InAl3P2As2 (R3m, #160), external pressure of 2 GPa by r2SCAN -> computed bandgap 1.59 eV